First-principles data

Within r2SCAN + spin-orbit coupling, holes in ZrBa5N4F2 (space group Amm2, no. 38) (remark: The undoped crystal's own electrons and holes change the coefficient by 10 μV/K or more up to 10¹⁸ per cm³ at 900 K, and the second set's often at heavier doping and lower temperature too. Those values hang on the gap, and on giving electrons and holes the same relaxation time. r2SCAN usually makes a gap too narrow. HSE06 gives these bands a gap of 1.81 eV) is found to have a 900 K Seebeck coefficient when doped to 1e+18 carriers per cubic centimeter of 728 μV K⁻¹, a 900 K Seebeck coefficient when doped to 1e+19 carriers per cubic centimeter of 545 μV K⁻¹, a 900 K Seebeck coefficient when doped to 1e+20 carriers per cubic centimeter of 348 μV K⁻¹ and a 900 K Seebeck coefficient when doped to 1e+21 carriers per cubic centimeter of 163 μV K⁻¹.
Within r2SCAN + spin-orbit coupling, conduction electrons in fluorite-type BaF2 is found to have a 900 K Seebeck coefficient when doped to 1e+18 carriers per cubic centimeter of -588 μV K⁻¹, a 900 K Seebeck coefficient when doped to 1e+19 carriers per cubic centimeter of -393 μV K⁻¹, a 900 K Seebeck coefficient when doped to 1e+20 carriers per cubic centimeter of -220 μV K⁻¹ and a 900 K Seebeck coefficient when doped to 1e+21 carriers per cubic centimeter of -140 μV K⁻¹.
Conduction electrons in GaAlB2O6 (space group R-3, no. 148) was studied in HSE06 + spin-orbit coupling, where its 900 K Seebeck coefficient when doped to 1e+18 carriers per cubic centimeter equals -659 μV K⁻¹, its 900 K Seebeck coefficient when doped to 1e+19 carriers per cubic centimeter equals -461 μV K⁻¹, its 900 K Seebeck coefficient when doped to 1e+20 carriers per cubic centimeter equals -265 μV K⁻¹ and its 900 K Seebeck coefficient when doped to 1e+21 carriers per cubic centimeter equals -93 μV K⁻¹.
Within HSE06 + spin-orbit coupling, electrons in BaSeO3 (space group P21/m) is found to have a 900 K Seebeck coefficient when doped to 1e+18 carriers per cubic centimeter of -750 μV K⁻¹, a 900 K Seebeck coefficient when doped to 1e+19 carriers per cubic centimeter of -552 μV K⁻¹, a 900 K Seebeck coefficient when doped to 1e+20 carriers per cubic centimeter of -356 μV K⁻¹ and a 900 K Seebeck coefficient when doped to 1e+21 carriers per cubic centimeter of -170 μV K⁻¹.
Conduction electrons in tetragonal BiOBr (space group P4/nmm, no. 129) was studied in r2SCAN + spin-orbit coupling, where its 900 K Seebeck coefficient when doped to 1e+18 carriers per cubic centimeter equals -578 μV K⁻¹, its 900 K Seebeck coefficient when doped to 1e+19 carriers per cubic centimeter equals -381 μV K⁻¹, its 900 K Seebeck coefficient when doped to 1e+20 carriers per cubic centimeter equals -195 μV K⁻¹ and its 900 K Seebeck coefficient when doped to 1e+21 carriers per cubic centimeter equals -66 μV K⁻¹.
Within HSE06 + spin-orbit coupling, conduction electrons in InAsO3 (space group R3m, no. 160) is found to have a 900 K Seebeck coefficient when doped to 1e+18 carriers per cubic centimeter of -539 μV K⁻¹, a 900 K Seebeck coefficient when doped to 1e+19 carriers per cubic centimeter of -342 μV K⁻¹ and a 900 K Seebeck coefficient when doped to 1e+20 carriers per cubic centimeter of -159 μV K⁻¹.
Holes in IrSbAs (space group P21/c) was studied in r2SCAN + spin-orbit coupling (remark: The undoped crystal's own electrons and holes change the coefficient by 10 μV/K or more up to 10¹⁸ per cm³ at 900 K, and the second set's often at heavier doping and lower temperature too. Those values hang on the gap, and on giving electrons and holes the same relaxation time. r2SCAN usually makes a gap too narrow. HSE06 gives these bands a gap of 1.22 eV), where its 900 K Seebeck coefficient when doped to 1e+18 carriers per cubic centimeter equals 427 μV K⁻¹, its 900 K Seebeck coefficient when doped to 1e+19 carriers per cubic centimeter equals 510 μV K⁻¹, its 900 K Seebeck coefficient when doped to 1e+20 carriers per cubic centimeter equals 323 μV K⁻¹ and its 900 K Seebeck coefficient when doped to 1e+21 carriers per cubic centimeter equals 147 μV K⁻¹.
Within HSE06 + spin-orbit coupling, conduction electrons in LaCa2SbO6 (space group P21/c, no. 14) is found to have a 900 K Seebeck coefficient when doped to 1e+18 carriers per cubic centimeter of -678 μV K⁻¹, a 900 K Seebeck coefficient when doped to 1e+19 carriers per cubic centimeter of -480 μV K⁻¹, a 900 K Seebeck coefficient when doped to 1e+20 carriers per cubic centimeter of -293 μV K⁻¹ and a 900 K Seebeck coefficient when doped to 1e+21 carriers per cubic centimeter of -141 μV K⁻¹.
Within r2SCAN + spin-orbit coupling, holes in hexagonal InGaO3 (space group P63/mmc) is found to have a 900 K Seebeck coefficient when doped to 1e+18 carriers per cubic centimeter of 892 μV K⁻¹, a 900 K Seebeck coefficient when doped to 1e+19 carriers per cubic centimeter of 694 μV K⁻¹, a 900 K Seebeck coefficient when doped to 1e+20 carriers per cubic centimeter of 496 μV K⁻¹ and a 900 K Seebeck coefficient when doped to 1e+21 carriers per cubic centimeter of 299 μV K⁻¹.
Conduction electrons in InCuSeS (space group I212121, no. 24) was studied in HSE06 + spin-orbit coupling, where its 900 K Seebeck coefficient when doped to 1e+18 carriers per cubic centimeter equals -371 μV K⁻¹, its 900 K Seebeck coefficient when doped to 1e+19 carriers per cubic centimeter equals -190 μV K⁻¹ and its 900 K Seebeck coefficient when doped to 1e+20 carriers per cubic centimeter equals -69 μV K⁻¹.
Within r2SCAN + spin-orbit coupling, conduction electrons in Zn5SeS4 (space group I-4m2, no. 119) is found to have a 900 K Seebeck coefficient when doped to 1e+18 carriers per cubic centimeter of -423 μV K⁻¹, a 900 K Seebeck coefficient when doped to 1e+19 carriers per cubic centimeter of -232 μV K⁻¹ and a 900 K Seebeck coefficient when doped to 1e+20 carriers per cubic centimeter of -84 μV K⁻¹.
Within HSE06 + spin-orbit coupling, conduction electrons in V3AgO8 (space group P21/m, no. 11) is found to have a 900 K Seebeck coefficient when doped to 1e+18 carriers per cubic centimeter of -763 μV K⁻¹, a 900 K Seebeck coefficient when doped to 1e+19 carriers per cubic centimeter of -565 μV K⁻¹, a 900 K Seebeck coefficient when doped to 1e+20 carriers per cubic centimeter of -366 μV K⁻¹ and a 900 K Seebeck coefficient when doped to 1e+21 carriers per cubic centimeter of -163 μV K⁻¹.
Holes in AlAuSe2 (space group P42/m, no. 84) was studied in r2SCAN + spin-orbit coupling, where its 900 K Seebeck coefficient when doped to 1e+18 carriers per cubic centimeter equals 681 μV K⁻¹, its 900 K Seebeck coefficient when doped to 1e+19 carriers per cubic centimeter equals 483 μV K⁻¹, its 900 K Seebeck coefficient when doped to 1e+20 carriers per cubic centimeter equals 288 μV K⁻¹ and its 900 K Seebeck coefficient when doped to 1e+21 carriers per cubic centimeter equals 118 μV K⁻¹.
Within HSE06 + spin-orbit coupling, conduction electrons in CdGeAsP (space group Cc, no. 9) is found to have a 900 K Seebeck coefficient when doped to 1e+18 carriers per cubic centimeter of -332 μV K⁻¹, a 900 K Seebeck coefficient when doped to 1e+19 carriers per cubic centimeter of -167 μV K⁻¹ and a 900 K Seebeck coefficient when doped to 1e+20 carriers per cubic centimeter of -133 μV K⁻¹.
Conduction electrons in AlNaO2 (space group Pna21, no. 33) was studied in r2SCAN + spin-orbit coupling, where its 900 K Seebeck coefficient when doped to 1e+18 carriers per cubic centimeter equals -530 μV K⁻¹, its 900 K Seebeck coefficient when doped to 1e+19 carriers per cubic centimeter equals -334 μV K⁻¹ and its 900 K Seebeck coefficient when doped to 1e+20 carriers per cubic centimeter equals -152 μV K⁻¹.
Within r2SCAN + spin-orbit coupling, conduction electrons in Ge4SeS3 (space group Pm, no. 6) (remark: The undoped crystal's own electrons and holes change the coefficient by 10 μV/K or more up to 10¹⁸ per cm³ at 900 K, and the second set's often at heavier doping and lower temperature too. Those values hang on the gap, and on giving electrons and holes the same relaxation time. r2SCAN usually makes a gap too narrow. HSE06 gives these bands a gap of 1.05 eV) is found to have a 900 K Seebeck coefficient when doped to 1e+18 carriers per cubic centimeter of -281 μV K⁻¹, a 900 K Seebeck coefficient when doped to 1e+19 carriers per cubic centimeter of -408 μV K⁻¹, a 900 K Seebeck coefficient when doped to 1e+20 carriers per cubic centimeter of -231 μV K⁻¹ and a 900 K Seebeck coefficient when doped to 1e+21 carriers per cubic centimeter of -110 μV K⁻¹.